Computed values

## InLuO₃ (space group #185)
DFT (r2SCAN) results
basal-plane hole effective mass: 4.5 m0
hole eff. mass (c direction): 1.6 m0

## As₂Mg₄O (space group #139)
DFT (r2SCAN) results
basal-plane hole effective mass: 0.57 m0
hole eff. mass (c direction): 0.43 m0

## Ga₂LaO₆Y (space group #26)
DFT (r2SCAN) results
m*h,a: 2.5 m0
effective hole mass parallel to b: 3.9 m0
hole eff. mass (c direction): 3.9 m0

## Cl₅K₂NORu (space group #62)
DFT (r2SCAN) results
effective hole mass parallel to b: 5.2 m0
m*h,a: 32 m0

## Pu2OBr8 (space group Immm)
r2SCAN+rVV10 results
m*h,a: 3.6 m0
effective hole mass parallel to b: 15 m0
hole eff. mass (c direction): 16 m0

## K₃NaSe₄ (space group #71)
r2SCAN+rVV10 results
effective hole mass parallel to b: 1.1 m0
m*h,a: 1.4 m0
hole eff. mass (c direction): 3.9 m0

## HgNbBr6 (space group C2/m)
r2SCAN+rVV10 results
mh* along [101]: 0.40 m0
mh* along [101̄]: 8.2 m0

## CuH₃Na (space group #2)
DFT (r2SCAN) results
hole effective mass at 5° from the a axis: 0.53 m0
hole eff. mass (7° from [011̄]): 1.9 m0
hole eff. mass (13° from [011]): 2.4 m0

## AgScSrTe₃ (space group #12)
r2SCAN+rVV10 results
effective hole mass parallel to b: 0.16 m0
hole mass 12° off the c-axis: 0.80 m0
m* of holes at 12° from the normal to (100): 1.7 m0

## FrGa(SO4)2 (space group P-3)
DFT (r2SCAN) results
basal-plane hole effective mass: 6.2 m0
hole eff. mass (c direction): 3.4 m0

## PaTe₄Tl₃ (space group #65)
r2SCAN+rVV10 results
hole eff. mass (c direction): 0.28 m0
m*h,a: 0.50 m0
effective hole mass parallel to b: 3.5 m0

## Br₆Na₂Pt (space group #148)
r2SCAN+rVV10 results
basal-plane hole effective mass: 5.1 m0
hole eff. mass (c direction): 5.9 m0